Calculated properties

HSE06+D3(BJ) run on V2TeSe3 (P-3m1) finished: V/N = 20.1 Å³/atom